Calculated properties

crystal, case, functional, remark, segregation energy from its most stable site in bulk Cu (negative if bound) (most stable site) [eV]
Co at the Σ27 (115)[1-10] symmetric tilt grain boundary in fcc Cu, 1.0 solute atoms per nm², RPBE, the same calculation in r2SCAN missed its lab check; may depend on the cell's size; the solute's site lies off the boundary plane, 0.06